First-principles data

Q: What does SCAN give for a sheet of BSb?
A: The ionization energy is 4.59 eV.